HfSi4C5 (space group P3m1) by GFN1-xTB (tight binding) (remark: without LO-TO splitting) -> highest optical phonon frequency at Γ 855 cm^-1
HfS6Ti2 (space group R-3) by rVV10 (remark: without LO-TO splitting) -> highest optical phonon frequency at Γ 330 cm^-1